Computed values

Compound; Symmetry; Functional; Remark; E − E(Cm) [meV/atom]
N1 W1; Pnma; HSE; doubtful: it includes the strain energy of another functional's geometry; 182.3